Simulation summary

| crystal | symmetry | case | method | remark | result | experiment |
|---|---|---|---|---|---|---|
| Cu2ZnGeS2Te2 | #42 | - | DFT-HSE06 | doubtful | calculated bandgap energy 0.48 eV | - |
| rubidium potassium cadmium arsenide (RbKCd2As2) | #99 | neutral interstitial cadmium, 24-site supercell, all Δμ = 0 relative to the elemental phases | DFT (LDA) | doubtful: it includes the strain energy of another functional's geometry | formation energy 1.80 eV | - |
| intermetallic WPd4Au | #47 | (110) facet, 9.1 Å thick film | DFT-HSE06 | - | calculated bandgap energy 0.00 eV | - |
| AgInSe2 | R-3m | - | DFT-PBEsol | - | ΔEf -0.33 eV per atom | AgInSe2 (I-42d): formation enthalpy -241.8 kJ/mol |
| alpha-Pt2Si | - | platinum-site lithium, 1 out of 32 | vdW-DF2 | doubtful: it includes the strain energy of another functional's geometry | energy of substitution -0.16 eV | - |
| intermetallic Ta4Mn | #87 | (110) facet, 10.2 Å thick film | MGGAC | - | DOS within ~0.2 eV of EF 0.724 states/eV per atom | - |
| intermetallic CaNb2Ir2 | #139 | iridium-site manganese, 1 out of 10 | DFT-r2SCAN | - | DOS within ~0.4 eV of EF 0.483 states/eV per atom | - |
| intermetallic Fe4GaAl5 | #123 | (110) facet, 4.1 Å thick film | SevenNet-0 (machine-learned potential) | - | surface energy 1.62 J m-2 | - |
| Sn6Ge9Si | Cm | - | DFT (LDA) | - | DOS within ~0.4 eV of EF 0.125 states/eV per atom | - |
| intermetallic Pt7Ni2 | - | (11-20) surface slab, ~7 Å thick ({211} of the parent cubic lattice), outermost Pt replaced by Ir | DFT-PBEsol | - | ⟨dNN⟩ 2.546 angstrom; out-of-plane distance between the outermost atoms 5.788 angstrom; substituent–host nearest-neighbor distance in the film 2.476 angstrom | - |
| scandium phosphide (Sc3P) | #62 | neutral scandium-site vacancy (14-fold site), in the scandium-rich limit, using a cell of 32 atoms | DFT-PBEsol | - | formation energy 2.64 eV | - |
| CaPS3 | - | neutral Ca vacancy in a sheet, 40-atom cell | DFT (LDA) | - | total magnetization of the cell 2 Bohr magnetons; maximum local spin moment 0.337 Bohr magnetons | - |
| barium titanium selenide (Ba2Ti3Se8) | #12 | (110) facet, 19.8 Å thick film | DFT-HSE06 | - | conduction band minimum below the vacuum level 3.49 eV | - |
| La4SnSb2 | I-42d | In substituting for Sn, 1 in 4 | HISS | - | DOS within ~0.4 eV of EF 0.740 states/eV per atom | - |
| La3RhIn3Si2 | P31m | neutral Si vacancy, 27-atom cell, from the pure elements | AM05 | doubtful: it includes the strain energy of another functional's geometry | formation energy 1.65 eV | - |
| cerium sulfide (CeS2) | #129 | (100) facet, 8.0 Å thick film | DFT-r2SCAN | - | surface energy 0.30 J m-2 | - |